Computed values

When an H atom (neighbours Ga at 1.63 Å (which has 3 O), Zn at 2.02 Å (4 O), In at 2.19 Å (5 O); nearest O at 2.54 and 2.63 Å) at an O vacancy holding one H (charge 0; as H on metal; the missing O was bonded to 2 In, 1 Ga and 1 Zn; nearest metals Ga at 1.8 Å, Zn at 1.8 Å, In at 2.3 Å, In at 3.5 Å and In at 3.6 Å) in InGaZnO4 quenched into the amorphous state at 270 K ps⁻¹ is calculated with HSE06 on r2SCAN geometries (remark: a learned potential made the glass; this form is never the stable one in HSE06), the spin-up minus spin-down s-electron count in the atomic PAW sphere is 0.002 electrons.